| Compound | Space group | Method | Unit-cell edge length a [Å] | Unit-cell edge length b [Å] | c-axis length [Å] |
|---|---|---|---|---|---|
| Au5BiS4 | P-1 | r2SCAN | 4.279 | 7.660 | 7.690 |